First-principles data

Task: estimate the r²SCAN result for ZnAl$_{2}$ [P-3m1].
Answer: average Zn Bader charge -0.38 e and average Al Bader charge 0.19 e

Task: estimate the r²SCAN result for alpha-V$_{3}$S.
Answer: average V Bader charge 0.57 e and average S Bader charge -1.70 e

Task: estimate the r²SCAN result for AgPuTiS$_{4}$ [Imma].
Answer: average Ag Bader charge 0.50 e, average Pu Bader charge 1.86 e, average Ti Bader charge 1.84 e and average S Bader charge -1.05 e

Task: estimate the r²SCAN+rVV10 result for K3Tl3PbBr8 [R-3m].
Answer: average K Bader charge 0.84 e, average Tl Bader charge 0.68 e, average Pb Bader charge 1.19 e and average Br Bader charge -0.72 e

Q: What does r²SCAN+rVV10 give for Rb$_{2}$NaAmCl$_{6}$ [C2/m]?
A: The average Rb Bader charge is 0.88 e, the average Na Bader charge is 0.88 e, the average Am Bader charge is 2.01 e and the average Cl Bader charge is -0.78 e.

Q: What does r²SCAN give for Na4Pd3IrO8 [C2/m]?
A: The average Na Bader charge is 0.87 e, the average Pd Bader charge is 1.01 e, the average Ir Bader charge is 1.78 e and the average O Bader charge is -1.04 e.

Q: What does r²SCAN+rVV10 give for Cs$_{2}$AgBr$_{7}$ [I4/mmm]?
A: The average Cs Bader charge is 0.87 e, the average Ag Bader charge is 0.58 e and the average Br Bader charge is -0.33 e.

Task: estimate the r²SCAN result for YbCu$_{2}$Si$_{2}$ [I4/mmm].
Answer: average Yb Bader charge 1.46 e, average Cu Bader charge -0.30 e and average Si Bader charge -0.43 e

Q: What does r²SCAN give for MnAu$_{6}$Zn$_{5}$ [P2/m]?
A: The average Mn Bader charge is 1.01 e, the average Au Bader charge is -0.68 e and the average Zn Bader charge is 0.61 e.

Task: estimate the r²SCAN+U result for Bi$_{2}$MgNiO$_{6}$ [P2$_{1}$/c].
Answer: average Bi Bader charge 2.16 e, average Mg Bader charge 1.75 e, average Ni Bader charge 1.35 e and average O Bader charge -1.24 e

Task: estimate the r²SCAN result for AgZn$_{2}$Al$_{3}$ [Cmc2$_{1}$].
Answer: average Ag Bader charge -0.73 e, average Zn Bader charge -1.22 e and average Al Bader charge 1.06 e

Q: What does r²SCAN give for LaY$_{3}$In$_{2}$ [Pmc2$_{1}$]?
A: The average La Bader charge is 0.74 e, the average Y Bader charge is 1.26 e and the average In Bader charge is -2.25 e.

Q: What does r²SCAN give for Mg$_{2}$Ti [P-3m1]?
A: The average Mg Bader charge is 0.76 e and the average Ti Bader charge is -0.46 e.

Task: estimate the r²SCAN+rVV10 result for BaAu6Bi2 [Immm].
Answer: average Ba Bader charge 1.40 e, average Au Bader charge -0.44 e and average Bi Bader charge 0.61 e

Q: What does r²SCAN give for YIrSn$_{3}$ [I4mm]?
A: The average Y Bader charge is 1.71 e, the average Ir Bader charge is -1.53 e and the average Sn Bader charge is -0.06 e.

Q: What does r²SCAN+rVV10 give for C$_{7}$H$_{15}$ClN$_{2}$O$_{4}$ [P1]?
A: The average C Bader charge is 0.21 e, the average H Bader charge is 0.11 e, the average O Bader charge is -1.06 e, the average N Bader charge is -1.11 e and the average Cl Bader charge is 3.30 e.

Q: What does r²SCAN give for AgCo2Te4 [Fd-3m]?
A: The average Ag Bader charge is 0.05 e, the average Co Bader charge is 0.18 e and the average Te Bader charge is -0.10 e.

Q: What does r²SCAN give for Ta4Nb3W2 [C2/m]?
A: The average Ta Bader charge is 0.08 e, the average Nb Bader charge is 0.33 e and the average W Bader charge is -0.66 e.

Q: What does r²SCAN give for Gd$_{3}$NbO$_{7}$ [Pnma]?
A: The average Gd Bader charge is 2.17 e, the average Nb Bader charge is 2.87 e and the average O Bader charge is -1.34 e.

Q: What does r²SCAN+rVV10 give for Ba3CeVS6 [R-3c]?
A: The average Ba Bader charge is 1.48 e, the average Ce Bader charge is 1.87 e, the average V Bader charge is 1.42 e and the average S Bader charge is -1.29 e.

Task: estimate the r²SCAN result for Sc$_{3}$Pt$_{4}$Al [P4/mmm].
Answer: average Sc Bader charge 1.68 e, average Pt Bader charge -1.76 e and average Al Bader charge 2.00 e

Task: estimate the r²SCAN+rVV10 result for C20H8F12N2O8Ru2 [P-1].
Answer: average N Bader charge -1.27 e, average H Bader charge 0.09 e, average Ru Bader charge 1.22 e, average C Bader charge 0.84 e, average O Bader charge -1.17 e and average F Bader charge -0.67 e

Task: estimate the r²SCAN result for Rb$_{2}$Li$_{3}$GaO$_{4}$ [Ibam].
Answer: average Rb Bader charge 0.83 e, average Li Bader charge 0.88 e, average Ga Bader charge 1.75 e and average O Bader charge -1.51 e

Q: What does r²SCAN give for Ca$_{2}$Pt$_{3}$O$_{8}$ [R-3m]?
A: The average Ca Bader charge is 1.62 e, the average Pt Bader charge is 1.58 e and the average O Bader charge is -1.00 e.